Computed values

ScHf$_{5}$Zr$_{6}$ (space group #65); DFT-r2SCAN; states at the Fermi level per eV per atom of its element (Sc 3d) 1.07; states at the Fermi level per eV per atom of its element (Hf 5d) 1.11; states at the Fermi level per eV per atom of its element (Zr 4d) 1.29
U$_{2}$PN$_{2}$ (space group #164); DFT-r2SCAN; states at the Fermi level per eV per atom of its element (U 6d) 0.060; states at the Fermi level per eV per atom of its element (U 5f) 1.25; states at the Fermi level per eV per atom of its element (P 3p) 0.041; states at the Fermi level per eV per atom of its element (N 2p) 0.012
CuMn2O6 (space group P-31m); r²SCAN+U+rVV10; states at the Fermi level per eV per atom of its element (Cu 3d) 0.089; states at the Fermi level per eV per atom of its element (Mn 3d) 0.10; states at the Fermi level per eV per atom of its element (O 2p) 0.25
CaY$_{2}$Ag$_{2}$Al$_{7}$ (space group #166); DFT-r2SCAN; states at the Fermi level per eV per atom of its element (Ca 3d) 0.35; states at the Fermi level per eV per atom of its element (Y 4d) 0.90; states at the Fermi level per eV per atom of its element (Ag 4d) 0.041; states at the Fermi level per eV per atom of its element (Al 3p) 0.25
Zr2V2Ru (space group I4/mmm); DFT-r2SCAN; states at the Fermi level per eV per atom of its element (Zr 4d) 0.52; states at the Fermi level per eV per atom of its element (V 3d) 0.71; states at the Fermi level per eV per atom of its element (Ru 4d) 0.37
Mg6AuSn (space group P4/mmm); DFT-r2SCAN; states at the Fermi level per eV per atom of its element (Au 5d) 0.057; states at the Fermi level per eV per atom of its element (Sn 5s) 0.023; states at the Fermi level per eV per atom of its element (Sn 5p) 0.39
Zr$_{5}$Mn$_{4}$Zn (space group #123); DFT-r2SCAN; states at the Fermi level per eV per atom of its element (Zr 4d) 0.73; states at the Fermi level per eV per atom of its element (Mn 3d) 0.37; states at the Fermi level per eV per atom of its element (Zn 3d) 0.014
La$_{12}$Co$_{6}$Sb (space group #204); DFT-r2SCAN; states at the Fermi level per eV per atom of its element (La 5d) 0.58; states at the Fermi level per eV per atom of its element (La 4f) 0.057; states at the Fermi level per eV per atom of its element (Co 3d) 0.42; states at the Fermi level per eV per atom of its element (Sb 5s) 0.023; states at the Fermi level per eV per atom of its element (Sb 5p) 0.15
Ta$_{2}$GaC MAX phase; DFT-r2SCAN; states at the Fermi level per eV per atom of its element (Ta 5d) 0.63; states at the Fermi level per eV per atom of its element (Ga 4s) 0.008; states at the Fermi level per eV per atom of its element (Ga 4p) 0.12; states at the Fermi level per eV per atom of its element (C 2p) 0.065
Ba$_{3}$Ge$_{2}$Bi (space group #26); DFT-r2SCAN; states at the Fermi level per eV per atom of its element (Ba 5d) 0.40; states at the Fermi level per eV per atom of its element (Ge 4s) 0.003; states at the Fermi level per eV per atom of its element (Ge 4p) 0.49; states at the Fermi level per eV per atom of its element (Bi 6s) 0.010; states at the Fermi level per eV per atom of its element (Bi 6p) 0.42
Y$_{7}$AuS$_{5}$ (space group #63); DFT-r2SCAN; states at the Fermi level per eV per atom of its element (Y 4d) 0.74; states at the Fermi level per eV per atom of its element (Au 5d) 0.10; states at the Fermi level per eV per atom of its element (S 3p) 0.074
strontium-intercalated graphite (SrC$_{6}$); DFT-r2SCAN; states at the Fermi level per eV per atom of its element (Sr 4d) 0.47; states at the Fermi level per eV per atom of its element (C 2p) 0.14
Ba2SnSbO6 (space group Fm-3m); DFT-r2SCAN; states at the Fermi level per eV per atom of its element (Ba 5d) 0.003; states at the Fermi level per eV per atom of its element (Sn 5s) 0.091; states at the Fermi level per eV per atom of its element (Sn 5p) 0.063; states at the Fermi level per eV per atom of its element (Sb 5s) 0.24; states at the Fermi level per eV per atom of its element (Sb 5p) 0.021; states at the Fermi level per eV per atom of its element (O 2p) 0.050
Np$_{2}$SnF$_{11}$ (space group #72); r²SCAN+U; states at the Fermi level per eV per atom of its element (Np 6d) 0.015; states at the Fermi level per eV per atom of its element (Np 5f) 2.92; states at the Fermi level per eV per atom of its element (Sn 5s) 0.010; states at the Fermi level per eV per atom of its element (Sn 5p) 0.003; states at the Fermi level per eV per atom of its element (F 2p) 0.026
MnNi$_{7}$As$_{2}$ (space group #139); DFT-r2SCAN; states at the Fermi level per eV per atom of its element (Mn 3d) 0.30; states at the Fermi level per eV per atom of its element (Ni 3d) 0.64; states at the Fermi level per eV per atom of its element (As 4s) 0.036; states at the Fermi level per eV per atom of its element (As 4p) 0.35
Cs$_{2}$Li$_{2}$VTe$_{4}$ (space group #21); r²SCAN+rVV10; states at the Fermi level per eV per atom of its element (V 3d) 0.93; states at the Fermi level per eV per atom of its element (Te 5s) 0.001; states at the Fermi level per eV per atom of its element (Te 5p) 0.13
Sc$_{2}$MnSi$_{2}$ (space group #12); DFT-r2SCAN; states at the Fermi level per eV per atom of its element (Sc 3d) 0.45; states at the Fermi level per eV per atom of its element (Mn 3d) 0.32; states at the Fermi level per eV per atom of its element (Si 3p) 0.084
HfMn$_{6}$GaSn$_{5}$ (space group #187); DFT-r2SCAN; states at the Fermi level per eV per atom of its element (Hf 5d) 0.60; states at the Fermi level per eV per atom of its element (Mn 3d) 0.79; states at the Fermi level per eV per atom of its element (Ga 4s) 0.029; states at the Fermi level per eV per atom of its element (Ga 4p) 0.21; states at the Fermi level per eV per atom of its element (Sn 5s) 0.029; states at the Fermi level per eV per atom of its element (Sn 5p) 0.26
ThCuAsO (space group P4/nmm); DFT-r2SCAN; states at the Fermi level per eV per atom of its element (Th 6d) 0.023; states at the Fermi level per eV per atom of its element (Th 5f) 0.022; states at the Fermi level per eV per atom of its element (Cu 3d) 0.020; states at the Fermi level per eV per atom of its element (As 4s) 0.00; states at the Fermi level per eV per atom of its element (As 4p) 0.042; states at the Fermi level per eV per atom of its element (O 2p) 0.003
Sc$_{2}$CuGa$_{2}$ (space group #127); DFT-r2SCAN; states at the Fermi level per eV per atom of its element (Sc 3d) 0.97; states at the Fermi level per eV per atom of its element (Cu 3d) 0.13; states at the Fermi level per eV per atom of its element (Ga 4s) 0.026; states at the Fermi level per eV per atom of its element (Ga 4p) 0.27
MnAg$_{3}$Zn$_{12}$ (space group #123); DFT-r2SCAN; states at the Fermi level per eV per atom of its element (Mn 3d) 0.71; states at the Fermi level per eV per atom of its element (Ag 4d) 0.036; states at the Fermi level per eV per atom of its element (Zn 3d) 0.006
ScRu$_{2}$GaC (space group #63); DFT-r2SCAN; states at the Fermi level per eV per atom of its element (Sc 3d) 0.33; states at the Fermi level per eV per atom of its element (Ru 4d) 0.62; states at the Fermi level per eV per atom of its element (Ga 4s) 0.035; states at the Fermi level per eV per atom of its element (Ga 4p) 0.19; states at the Fermi level per eV per atom of its element (C 2p) 0.15
LaY6Pd3 (space group Cmc21); DFT-r2SCAN; states at the Fermi level per eV per atom of its element (La 5d) 0.91; states at the Fermi level per eV per atom of its element (La 4f) 0.11; states at the Fermi level per eV per atom of its element (Y 4d) 0.81; states at the Fermi level per eV per atom of its element (Pd 4d) 0.13
BaSrRhCu (space group #160); r²SCAN+rVV10; states at the Fermi level per eV per atom of its element (Ba 5d) 0.35; states at the Fermi level per eV per atom of its element (Sr 4d) 0.24; states at the Fermi level per eV per atom of its element (Rh 4d) 0.46; states at the Fermi level per eV per atom of its element (Cu 3d) 0.22